Calculated properties

a (010)-oriented monoclinic SnSi₆C surface [Cm] (slab thickness = 5.5 Å) was studied in TM, where its electron affinity (EA) equals 4.76 eV.

Within r2SCAN meta-GGA, the (11-20) surface of WC-type ZrSe [P-6m2] (21.2 Å film) is found to have an electron affinity (EA) of 3.33 eV.

a (100)-oriented tetragonal ordered ZnS₀.₂₅Te₀.₇₅ surface [I4̄2m] (slab thickness = 14.7 Å) was studied in HSE06 hybrid DFT, where its electron affinity (EA) equals 3.42 eV.

Within GAM, a (110)-oriented tetragonal HgGeSb₂ surface [I4̄2d] (slab thickness = 11.2 Å) is found to have an electron affinity (EA) of 4.25 eV.

Be substituting for B in a sheet of UB2O6 (1 in 6) was studied in HSE06 hybrid DFT, where its electron affinity (EA) equals 8.21 eV.

Within r2SCAN+rVV10, a sheet of monoclinic ZrTeSe₄ [C2/m] (2-layer) is found to have an electron affinity (EA) of 4.70 eV.

Within r2SCAN meta-GGA, a (010)-oriented orthorhombic cesium trifluorostannate surface [Pnma] (slab thickness = 9.0 Å) is found to have an electron affinity (EA) of 1.18 eV.

a (100)-oriented orthorhombic ordered Si₀.₅Ge₀.₂₅Sn₀.₂₅ surface [Fmm2] (H-passivated thin film, t = 12.1 Å) was studied in r2SCAN+rVV10, where its electron affinity (EA) equals 3.82 eV.

A sheet of GeBi2S2Te2 [R3m] (1 layer) was studied in rVV10 (remark: doubtful), where its electron affinity (EA) equals 4.28 eV.

Within HSE06 hybrid DFT, a (100)-oriented orthorhombic Zn₂MgS₂Te surface [Imm2] (slab thickness = 6.0 Å) is found to have an electron affinity (EA) of 3.15 eV.

Within HISS, a (010)-oriented monoclinic CaP₄ surface [P2₁/c] (slab thickness = 5.2 Å) is found to have an electron affinity (EA) of 4.44 eV.

Within HSE06 hybrid DFT, a (112̄0)-oriented trigonal ordered Cs₀.₅K₀.₅ZnAs surface [P3̄m1] (slab thickness = 6.3 Å) is found to have an electron affinity (EA) of 2.49 eV.

Within HSE12s, a (100)-oriented tetragonal PtCs₂H₄ surface [P4₂/mnm] (slab thickness = 9.1 Å) is found to have an electron affinity (EA) of 1.05 eV.

Within vdW-DF-cx, a sheet of monoclinic Ge₂PtS₂Te₂ [C2/m] (3-layer) is found to have an electron affinity (EA) of 5.19 eV.

Within r2SCAN+D3(BJ), neutral Zr_Te in a sheet of ZrTeS₄ (36-atom supercell) is found to have an electron affinity (EA) of 4.80 eV.

Within DFT-LDA, a (001)-oriented orthorhombic GaKH₂ surface [Cmcm] (slab thickness = 13.5 Å) is found to have an electron affinity (EA) of 2.34 eV.

a (110)-oriented triclinic SnRbCl₂I surface [P1̄] (slab thickness = 18.4 Å) was studied in DFT-LDA, where its electron affinity (EA) equals 3.65 eV.

a (0001)-oriented hexagonal AcAt₃ surface [P6₃/m] (slab thickness = 9.8 Å) was studied in SCAN+rVV10, where its electron affinity (EA) equals 2.78 eV.

A sheet of ordered In₀.₅Ga₀.₅Se₀.₅Te₀.₅ was studied in PBEsol+D3(BJ) (remark: doubtful), where its electron affinity (EA) equals 4.71 eV.

Within r2SCAN+D3(BJ)-ATM, the (010) surface of Ca2ScSbO6 [P21/c] (5.6 Å film) is found to have an electron affinity (EA) of 2.70 eV.

Within DFT (PBEsol), a (100)-oriented orthorhombic ordered CdS₀.₆Te₀.₄ surface [Imm2] (slab thickness = 4.3 Å) is found to have an electron affinity (EA) of 3.64 eV.

a (0001)-oriented trigonal In₂Te surface [P3̄m1] (slab thickness = 5.5 Å) was studied in DFT (PBEsol), where its electron affinity (EA) equals 3.71 eV.

Within LAK, a sheet of monoclinic Ge₂BiSb₃Te₈ [Pm] (thickness 1 layer) (remark: doubtful) is found to have an electron affinity (EA) of 4.50 eV.

Within rVV10, a (112̄0)-oriented rhombohedral CuAuF₆ surface [R3̄] (slab thickness = 10.6 Å) is found to have an electron affinity (EA) of 8.46 eV.

Within HSE12, a sheet of rhombohedral nickel(IV) oxide [R3̄m] (2-layer) is found to have an electron affinity (EA) of 6.74 eV.

Within HSE06 hybrid DFT, a (100)-oriented tetragonal ZnTl₂F₄ surface [I4/mmm] (slab thickness = 10.3 Å) is found to have an electron affinity (EA) of 2.59 eV.

Within mTASK, a sheet of monoclinic ordered GaTe₀.₂₅Se₀.₂₅S₀.₅ [Pm] (3-layer) (remark: doubtful) is found to have an electron affinity (EA) of 2.72 eV.

Within DFT-LDA, a (100)-oriented orthorhombic Cd₂MgO₃ surface [Cmc2₁] (slab thickness = 10.5 Å) is found to have an electron affinity (EA) of 5.14 eV.

Within HSE06 hybrid DFT, a (001)-oriented orthorhombic permanganate of potash surface [Pnma] (slab thickness = 3.7 Å) is found to have an electron affinity (EA) of 4.79 eV.

A (010) film of Bi₄In₂Ba₃ (thickness ≈ 7 Å, indices referred to the ordered cell, Ga substituted for the outermost In) was studied in DFT (PBEsol), where its electron affinity (EA) equals 3.10 eV.

a (100)-oriented monoclinic Cs₅H₄Br surface [C2/m] (slab thickness = 13.2 Å) was studied in HSE06 hybrid DFT, where its electron affinity (EA) equals 0.59 eV.

The (110) surface of SrScCuSeTe2 [Cmcm] (7.9 Å film) was studied in rev-vdW-DF2, where its electron affinity (EA) equals 3.81 eV.